formula & system & functional & remark & built-in voltage (top electron barrier minus bottom, at zero displacement field) [V] \\
\hline
T-phase (P4mm) PbTiO3 (001) layer between two grounded Pd (001) contacts & 16 cation planes thick, ending in TiO2 below and PbO above, fcc Pd strained to fit the film, abrupt single-domain model & r2SCAN+rVV10 & not checked against measurements; carriers spilled into the film in r2SCAN+rVV10, so barriers and fields reflect a pinned band edge, not the interface; such voltages were far off in lab checks, mostly with the wrong sign & 0.73 \\
hexagonal wurtzite Al0.67Sc0.33N(0001) slab between the Ti-terminated (111) surfaces of two TiN electrodes shorted together & 8 cation planes thick, ordered alloy with zigzag chains of the rarer cation, rock-salt TiN strained to fit the film, abrupt single-domain model, with 1/3 N removed for each outermost cation at its top interface & LDA on r2SCAN+rVV10 geometries & not checked against measurements; the electrode is strained by up to 5.6%; a band edge may be pinned at the Fermi level; such voltages were far off in lab checks, mostly with the wrong sign & -0.64 \\
ferroelectric o-phase (Pca21) Hf0.5Zr0.5O2 (001) layer between two grounded W (110) contacts & 8 cation planes thick, ordered alloy, bcc W strained to fit the film, abrupt single-domain model, polarization counted from cubic fluorite, with 1/2 O removed for each outermost cation at its top interface & RPBE on r2SCAN+rVV10 geometries & not checked against measurements; such voltages were far off in lab checks, mostly with the wrong sign & -0.36 \\
ferroelectric o-phase (Pca21) Hf0.5Zr0.5O2 (001) layer between two grounded Ti-terminated TiN (111) contacts & 8 cation planes thick, ordered alloy, rock-salt TiN strained to fit the film, abrupt single-domain model, polarization counted from cubic fluorite, with 1/6 O removed for each outermost cation at its top interface & LDA on r2SCAN+rVV10 geometries & not checked against measurements; a band edge is near the Fermi level in r2SCAN+rVV10, so carriers may spill into the film; such voltages were far off in lab checks, mostly with the wrong sign & -0.10 \\
ferroelectric o-phase (Pca21) Hf0.5Zr0.5O2 (001) layer between two grounded Mo (110) contacts & 8 cation planes thick, ordered alloy, bcc Mo strained to fit the film, abrupt single-domain model, polarization counted from cubic fluorite, with Nb in place of all the outermost cations and 1/2 O added for each outermost cation at its top interface & r2SCAN+rVV10 & not checked against measurements; such voltages were far off in lab checks, mostly with the wrong sign & 0.32 \\
shorted capacitor of wurtzite Al0.67Sc0.33N (0001) on Ti-ended TiN(111) and under Al(111) & 8 cation planes thick, ordered alloy with zigzag chains of the rarer cation, rock-salt TiN and fcc Al strained to fit the film, abrupt single-domain model & r2SCAN+rVV10 & not checked against measurements; the bottom electrode is strained by up to 5.6%; an electrode reconstructed; such voltages were far off in lab checks, mostly with the wrong sign & -0.10 \\
a shorted capacitor of polar (Pca21) Hf0.5Zr0.5O2 (001) on W(110) and under Mo(110) & 8 cation planes thick, ordered alloy, bcc W and bcc Mo strained to fit the film, abrupt single-domain model, polarization counted from cubic fluorite & TASK on r2SCAN+rVV10 geometries & not checked against measurements; sensitive to the k-mesh; such voltages were far off in lab checks, mostly with the wrong sign & -0.18 \\
ferroelectric o-phase (Pca21) Hf0.5Zr0.5O2 (111) layer between two grounded Ru (0001) contacts & 6 cation planes thick, ordered alloy, hcp Ru strained to fit the film, abrupt single-domain model, polarization counted from cubic fluorite, with 1 O removed for each outermost cation at its top interface & PBEsol on r2SCAN+rVV10 geometries & not checked against measurements; such voltages were far off in lab checks, mostly with the wrong sign & -0.29 \\
T-phase (P4mm) PbTiO3 (001) layer between two grounded Pt (001) contacts & 17 cation planes thick, ending in TiO2, fcc Pt strained to fit the film, abrupt single-domain model, with Zr in place of all the outermost cations at its top interface & LDA on r2SCAN+rVV10 geometries & not checked against measurements; a band edge is near the Fermi level in r2SCAN+rVV10, so carriers may spill into the film; such voltages were far off in lab checks, mostly with the wrong sign & 0.34 \\
a shorted capacitor of wurtzite Al0.67Sc0.33N (0001) between Al(111) electrodes & 8 cation planes thick, ordered alloy with zigzag chains of the rarer cation, fcc Al strained to fit the film, abrupt single-domain model, with 1/3 N removed for each outermost cation at its top interface & r2SCAN+rVV10 & not checked against measurements; an electrode reconstructed; such voltages were far off in lab checks, mostly with the wrong sign & -0.34 \\
shorted MIM structure with iridium-terminated IrAl(001) plates and a (001)-oriented P4mm BaTiO3 insulator & 16 cation planes thick, ending in TiO2 below and BaO above, CsCl-type IrAl strained to fit the film, abrupt single-domain model & PBEsol on r2SCAN+rVV10 geometries & not checked against measurements; the electrode is strained by up to 6.2%; a band edge may be pinned at the Fermi level; carriers spilled into the film in r2SCAN+rVV10, so barriers and fields reflect a pinned band edge, not the interface; such voltages were far off in lab checks, mostly with the wrong sign & 0.12 \\
shorted MIM structure with TiN(001) plates and a (001)-oriented P4mm BaTiO3 insulator & 16 cation planes thick, ending in TiO2 below and BaO above, rock-salt TiN strained to fit the film, abrupt single-domain model & RPBE on r2SCAN+rVV10 geometries & not checked against measurements; the electrode is strained by up to 6.1%; carriers spilled into the film in r2SCAN+rVV10, so barriers and fields reflect a pinned band edge, not the interface; rough, as the potential in the film isn't linear; such voltages were far off in lab checks, mostly with the wrong sign & -0.29 \\
short-circuited thin-film capacitor of (001)-oriented P4mm PbTiO3 contacted by the RuO2 planes of two SrRuO3(001) electrodes & 17 cation planes thick, ending in PbO, cubic perovskite SrRuO3 strained to fit the film, abrupt single-domain model, with Ba in place of all the outermost cations at its top interface & r2SCAN+rVV10 & not checked against measurements; carriers spilled into the film in r2SCAN+rVV10, so barriers and fields reflect a pinned band edge, not the interface; sensitive to spin; a band edge is near the Fermi level in r2SCAN+rVV10, so carriers may spill into the film; such voltages were far off in lab checks, mostly with the wrong sign & -0.10 \\
shorted MIM capacitor with a wurtzite Al0.67Sc0.33N(0001) dielectric and Pt(111) electrodes & 8 cation planes thick, ordered alloy with zigzag chains of the rarer cation, fcc Pt strained to fit the film, single domain, with 1 N added for each outermost cation at its top interface & RPBE on r2SCAN+rVV10 geometries & not checked against measurements; an interface reacted; such voltages were far off in lab checks, mostly with the wrong sign & 0.04 \\
short-circuited thin-film capacitor of (001)-oriented P4mm BaTiO3 contacted by the RuO2 planes of two SrRuO3(001) electrodes & 17 cation planes thick, ending in BaO, cubic perovskite SrRuO3 strained to fit the film, abrupt single-domain model, with Sr in place of all the outermost cations at its top interface & PBEsol on r2SCAN+rVV10 geometries & not checked against measurements; sensitive to spin; a band edge may be pinned at the Fermi level; such voltages were far off in lab checks, mostly with the wrong sign & 0.06 \\
shorted MIM structure with TiN(001) plates and a (001)-oriented P4mm PbTiO3 insulator & 16 cation planes thick, ending in TiO2 below and PbO above, rock-salt TiN strained to fit the film, abrupt single-domain model & PBEsol on r2SCAN+rVV10 geometries & not checked against measurements; the electrode is strained by up to 8.1%; sensitive to the k-mesh; carriers spilled into the film in r2SCAN+rVV10, so barriers and fields reflect a pinned band edge, not the interface; such voltages were far off in lab checks, mostly with the wrong sign & 0.03 \\